DFT results

formula; space group; system; method; remark; V/N [Å3/atom]
GaAlSSe2; Cc; -3% biaxial strain in the (001) plane; hybrid DFT (HSE06); -; 23.2
HfIrAgSn; I-4m2; -; PET-OMAD-S (machine-learned potential); doubtful: it relaxed to a cell whose proportions differ from the given one's by over 8%; 17.6
Ca2NiIn; P4/mmm; -; PET-OMat-S (machine-learned potential); -; 24.4
Ba3Ti2O6; I4/mmm; -; DFT (r2SCAN); -; 15.7